Computed values

MgCuIn₄S₈ (F4̄3m) by PBE (remark: doubtful: it includes the strain energy of another functional's geometry) => energy of mixing from CuIn2S4 and MgIn2S4 in the I41/amd structure 5.646 meV/atom